First-principles data

When CoPdSi2 in P2_1, no. 4 ((001) plane strained biaxially by -4.5%, remaining dimensions unchanged) is calculated with PBE+rVV10L, the mean density of states in a window of roughly ±0.2 eV centred on EF is 0.366 states/eV per atom.
We ran rSCAN on WN in P6_3/mmc, no. 194 and found that its mean density of states in a window of roughly ±0.2 eV centred on EF is 0.388 states/eV per atom and its average vF is 8.240 10⁵ m/s.
We ran PBE+D2 on InB3N4 in P-6m2, no. 187 and found that its mean density of states in a window of roughly ±0.2 eV centred on EF is 0.084 states/eV per atom.
We ran revTPSS on Ir in Im-3m and found that its mean density of states in a window of roughly ±0.2 eV centred on EF is 2.407 states/eV per atom, its maximum local spin moment is 0.002 μ_B and its total energy with respect to the face-centered cubic phase is 658.8 meV per atom.